rhombohedral Sc₂SbSe (R-3m, no. 166) / DFT (LDA) / density of states N(E) averaged over approximately E_F ± 0.2 eV 0.494 states/eV per atom / ⟨v_F⟩ 4.735 10⁵ m/s
hexagonal MoNiAs (P-62m, no. 189), (10-10)-oriented surface, 10.3 Å thin film / DFT-HSE06 / density of states N(E) averaged over approximately E_F ± 0.2 eV 0.493 states/eV per atom